Computed values

Crystal; Case; Theory; Remark; Result
NH2/a-SiO2 with 4.1 surface Si-CH3 groups per nm²; molecular adsorbate, areal density 0.69 nm⁻²; r²SCAN+rVV10; "not checked against measurements; one small patch, and a learned potential made the glass"; Ead (negative values indicate attraction to the surface) -0.36 eV
pyridine adsorbed on amorphous Al2O3 with 7.2 OH per nm²; molecular adsorbate, areal density 0.90 nm⁻²; RPA+rSE@PBEsol//r²SCAN+rVV10; "not checked against measurements; one small patch, and a learned potential made the glass; the surface is metastable, as it has a lower form"; Ead (negative values indicate attraction to the surface) -1.45 eV
W(CO)6 adsorbed on hydroxylated monoclinic HfO2(-111), with 2.3 terminal OH, 2.3 bridging OH and 2.3 H2O per nm²; coverage 0.76 per nm², intact; rev-vdW-DF2//r²SCAN+rVV10; not checked against measurements; Ead (negative values indicate attraction to the surface) -0.49 eV
HCl on the fully Si–Cl terminated Si(111) surface; molecular adsorbate, areal density 0.87 nm⁻²; CCSD(T)-corrected RPA+rSE//r²SCAN+rVV10; not checked against measurements; Ead (negative values indicate attraction to the surface) -0.15 eV
BH2N(C(CH3)(NCH3))(CH3) adsorbed on the Ru(10-15) surface; -; RPBE//rev-vdW-DF2; the same calculation in rev-vdW-DF2 missed its lab check; "adsorption energy, with more negative values meaning stronger binding -1.53 eV; formation energy (gas-phase reference states: BH3, NH3, CH4, H2) 2.52 eV"
atomic O adsorbed on a free monolayer of MoS2; coverage 0.72 per nm²; rev-vdW-DF2//r²SCAN+rVV10; not checked against measurements; "Ead (negative values indicate attraction to the surface) -3.64 eV; ΔE_ads relative to ½ O2(g) -0.56 eV"